First-principles data

According to MS-PBEl, a (10-10)-oriented CuY3Mg3Ge2 surface (P-62m, hexagonal) (18.6 Å thick film) has a density of states within about 0.2 eV of the Fermi level of 0.401 states/eV per atom.
At the vdW-DF2 level, a (100)-oriented Al8Nb3 surface (C2/m, monoclinic) (9.2 Å thick film) shows a density of states within about 0.2 eV of the Fermi level of 0.457 states/eV per atom.
At the GGA-PBEsol level, CaIr2RhAl4 (R-3m) shows a density of states within about 0.2 eV of the Fermi level of 0.234 states/eV per atom, a shear modulus (Hill average) of 66.51 GPa, a Young's modulus (Hill average) of 163.3 GPa, an elastic constant C11 of 281.4 GPa, an elastic constant C12 of 100.4 GPa and an elastic constant C13 of 48.77 GPa.
At the HISS level, a (101)-oriented Al2CuSc3 surface (P4/mmm, tetragonal) (6.1 Å thick film) shows a density of states within about 0.2 eV of the Fermi level of 0.578 states/eV per atom.
According to GGA-PBEsol, the (110) surface of MnFe2Ni2 (P4/mmm) (3.5 Å film) has a density of states within about 0.2 eV of the Fermi level of 1.024 states/eV per atom, a spin polarisation near the Fermi level of -58.08 % and a largest spin moment on one atom of 3.690 μB.
According to optB86b-vdW, a (110)-oriented lanthanum antimonide surface (P4/mmm, tetragonal) (17.5 Å thick film) (remark: doubtful) has a density of states within about 0.2 eV of the Fermi level of 0.484 states/eV per atom.
At the HSE level, a (11-20)-oriented Ga4CuIr2Sr surface (R-3m, rhombohedral) (6.3 Å thick film) shows a density of states within about 0.2 eV of the Fermi level of 0.428 states/eV per atom.
At the AM05 level, a (100) film of Zr2ZnAl (about 11 Å thick ({110} on the underlying tetragonal axes)) shows a density of states within about 0.2 eV of the Fermi level of 0.967 states/eV per atom.
At the GGA-PBEsol level, the (10-10) surface of PdNi3 (R-3m) (3.7 Å film) shows a density of states within about 0.2 eV of the Fermi level of 1.881 states/eV per atom, a spin polarisation near the Fermi level of -74.73 % and a largest spin moment on one atom of 0.883 μB.
According to GGA-PBEsol, a (100)-oriented MoTa surface (P4/nmm, tetragonal) (8.0 Å thick film) has a density of states within about 0.2 eV of the Fermi level of 1.043 states/eV per atom.
At the HSE level, a (110)-oriented CuY2O4 surface (Cmce, orthorhombic) (4.9 Å thick film) shows a density of states within about 0.2 eV of the Fermi level of 0.192 states/eV per atom.
At the HSE level, a (100)-oriented ZrScSi surface (P4/nmm, tetragonal) (8.0 Å thick film) shows a density of states within about 0.2 eV of the Fermi level of 0.717 states/eV per atom.
According to GGA-PBEsol, the (010) surface of HfTa2Nb2C5 (C2/m) (9.0 Å film) has a density of states within about 0.2 eV of the Fermi level of 0.301 states/eV per atom.
According to GGA-PBEsol, TiScSi (P4/nmm, tetragonal) has a density of states within about 0.2 eV of the Fermi level of 0.888 states/eV per atom, a shear modulus (Hill average) of 53.84 GPa, a Young's modulus (Hill average) of 138.6 GPa, an elastic constant C11 of 145.8 GPa, an elastic constant C12 of 104.7 GPa and an elastic constant C13 of 63.01 GPa.
According to HSE, the (100) surface of BaMg2Ga6 (Immm) (6.5 Å film) has a density of states within about 0.2 eV of the Fermi level of 0.440 states/eV per atom.
At the GGA-PBEsol level, AlCo2Si2 (P-3m1, trigonal) shows a density of states within about 0.2 eV of the Fermi level of 0.293 states/eV per atom.